compound  symmetry  system  method  remark  result
Ba-Cd compound BaCd  Pm-3m  r2SCAN-optimized geometry  r2SCAN + Boltzmann transport with a constant relaxation time  this method missed its lab check on Hall coefficients for a constant mean free path  ordinary weak-field Hall coefficient at 295 K (negative if electron-like) -0.048 ×10⁻¹⁰ m³/C
Y-Cu-Al compound YCuAl  P-62m  r2SCAN-optimized geometry  LAK + Boltzmann transport with a constant mean free path  the same calculation in r2SCAN missed its lab check  ordinary weak-field Hall coefficient at 295 K (negative if electron-like) (field along a) 1.27 ×10⁻¹⁰ m³/C; ordinary weak-field Hall coefficient at 295 K (negative if electron-like) (field along c) 1.59 ×10⁻¹⁰ m³/C; ordinary weak-field Hall coefficient at 295 K (negative if electron-like) (averaged over directions) 1.38 ×10⁻¹⁰ m³/C
Ba-Pt-Cd compound BaPtCd2  Cmcm  r2SCAN-relaxed structure, a < c < b  r2SCAN+SOC + Boltzmann transport with a constant relaxation time  the same calculation in r2SCAN missed its lab check on Hall coefficients for a constant mean free path; a component's sign depends on the scattering that is assumed; so anisotropic that a polycrystal's value can lie far from the mean  ordinary weak-field Hall coefficient at 295 K (negative if electron-like) (field along a) 3.62 ×10⁻¹⁰ m³/C; ordinary weak-field Hall coefficient at 295 K (negative if electron-like) (field along b) 4.05 ×10⁻¹⁰ m³/C; ordinary weak-field Hall coefficient at 295 K (negative if electron-like) (field along c) -0.071 ×10⁻¹⁰ m³/C; ordinary weak-field Hall coefficient at 295 K (negative if electron-like) (averaged over directions) 2.53 ×10⁻¹⁰ m³/C
WNiP2 (tungsten nickel phosphide)  P6_3/mmc  r2SCAN-optimized geometry  LAK + Boltzmann transport with a constant relaxation time  the same calculation in r2SCAN missed its lab check on Hall coefficients for a constant mean free path  ordinary weak-field Hall coefficient at 295 K (negative if electron-like) (field along a) 2.81 ×10⁻¹⁰ m³/C; ordinary weak-field Hall coefficient at 295 K (negative if electron-like) (field along c) -10.6 ×10⁻¹⁰ m³/C; ordinary weak-field Hall coefficient at 295 K (negative if electron-like) (averaged over directions) -1.66 ×10⁻¹⁰ m³/C